Simulation summary

Formula, Case, Theory, Vertical rise Δz of Cl at 8.8 fs [Å], Vertical rise Δz of Cl at 19.3 fs [Å], Vertical rise Δz of Cl at 28.3 fs [Å], Vertical rise Δz of Cl at 38.8 fs [Å], Vertical rise Δz of Cl at 49.3 fs [Å], Vertical rise Δz of Cl at 61.3 fs [Å]
"α-cristobalite SiO2(101) with 4.9 single silanols per nm², then modified (added HCl: 1.2 per nm²)", "recoil ejection of Cl from the surface, kick along the outward normal to the Cl atom, which has no covalent bonds to the surface and is outermost, 1.63 nm² cell at 0 K, one trajectory after a recoil of 6.161 eV", r²SCAN molecular dynamics, 0.50, 1.08, 1.54, 2.04, 2.51, 3.03